Within r²SCAN, Si dangling-bond defect backed by Ge, O and Si, one each, near the interface of HfO2/SiO2 on Si0.5Ge0.5(001) strained to Si (0.7 Å into the Si0.5Ge0.5 from interface 1, the upper (001) face of Si0.5Ge0.5 against SiO2, total charge 0, reaction: among the atoms of Si• + H2S, a step that breaks Ge-Si, Hf-S and S-H and forms Si-H and Si-S) (remark: one path at one site in one model; a more direct path may be much lower; only H's modes are counted, with one too many at the saddle; not checked against measurements) is found to have a ZPE correction to the forward barrier (H) of -0.102 eV, a forward-barrier shift from zero-point motion with deuterium of -0.072 eV, a zero-point correction to the reverse barrier with hydrogen of -0.085 eV, a ZPE correction to the reverse activation energy (D) of -0.060 eV, a ZPE correction to ΔE_rxn with ordinary hydrogen (protium) of -0.017 eV and a ΔE_ZPE (reaction, D) of -0.012 eV. Within rev-vdW-DF2, the reaction Ru(Me-amd)2(CO)2* → Ru(CH3NC(CH3)NCH2)(Me-amd)(CO)2* + H* on Ru(0001) precovered with 5.0 H per nm² (1.59 nm² cell, Me-amd: N,N'-dimethylacetamidinate) (remark: the search may have missed a lower arrangement of the layer) is found to have a ΔE_ZPE‡ for the forward reaction of -0.14 eV. Si dangling bond back-bonded to two Si and one O near the HfO2/Si(001) interface (0.6 Å into the Si from interface 2, the lower (001) face of Si against HfO2, total charge 0, reaction: Si-H → bare Si + H on a nearby anion) was studied in r²SCAN (remark: one path at one site in one model; an end point may not be fully relaxed; only H's modes are counted, with one too many at the saddle; the same calculation in HSE06 missed its lab check), where its ZPE correction to the forward barrier (H) equals -0.068 eV, its forward-barrier shift from zero-point motion with deuterium equals -0.048 eV, its zero-point correction to the reverse barrier with hydrogen equals -0.138 eV, its ZPE correction to the reverse activation energy (D) equals -0.097 eV, its ZPE correction to ΔE_rxn with ordinary hydrogen (protium) equals 0.070 eV and its ΔE_ZPE (reaction, D) equals 0.050 eV. a Si dangling bond (backed by two N and one O) near the interface of Si4O5N2 on Si(001) (1.9 Å into the amorphous Si4O5N2 from interface 1, total charge 0, reaction: Si-Cl + H2O → Si-OH + HCl) was studied in r²SCAN (remark: one path at one site in one model; more than one step, with one saddle converged; only H's modes are counted, with one too many at the saddle; not checked against measurements), where its ZPE correction to the forward barrier (H) equals 0.016 eV, its forward-barrier shift from zero-point motion with deuterium equals 0.011 eV, its zero-point correction to the reverse barrier with hydrogen equals 0.113 eV, its ZPE correction to the reverse activation energy (D) equals 0.080 eV, its ZPE correction to ΔE_rxn with ordinary hydrogen (protium) equals -0.097 eV and its ΔE_ZPE (reaction, D) equals -0.069 eV. a near-interface Si dangling-bond defect (two Ge neighbors, one O neighbor) in HfO2/SiO2/strained Si0.75Ge0.25(001) (lattice-matched in plane to Si) (0.4 Å into the Si0.75Ge0.25 from interface 4, the lower (001) face of Si0.75Ge0.25 against SiO2, total charge +1, reaction: Si-H → bare Si + H on a nearby anion) was studied in r²SCAN (remark: one path at one site in one model; the products have a lower arrangement; only H's modes are counted; the same calculation in HSE06 missed its lab check), where its ZPE correction to the forward barrier (H) equals -0.085 eV, its forward-barrier shift from zero-point motion with deuterium equals -0.060 eV, its zero-point correction to the reverse barrier with hydrogen equals -0.168 eV, its ZPE correction to the reverse activation energy (D) equals -0.119 eV, its ZPE correction to ΔE_rxn with ordinary hydrogen (protium) equals 0.083 eV and its ΔE_ZPE (reaction, D) equals 0.059 eV. Within r²SCAN, a C₃≡Si• centre near the nitrided SiO2/4H-SiC interfaces on the polar faces (0.7 Å into the 4H-SiC from interface 1, the Si face, (0001), of 4H-SiC against nitrided SiO2, total charge 0, reaction: Si• + NH3 → Si-NH2 + H) (remark: one path at one site in one model; the bonds that change differ from those named; only H's modes are counted; not checked against measurements) is found to have a ZPE correction to the forward barrier (H) of -0.226 eV, a forward-barrier shift from zero-point motion with deuterium of -0.160 eV, a zero-point correction to the reverse barrier with hydrogen of 0.027 eV, a ZPE correction to the reverse activation energy (D) of 0.019 eV, a ZPE correction to ΔE_rxn with ordinary hydrogen (protium) of -0.254 eV and a ΔE_ZPE (reaction, D) of -0.180 eV.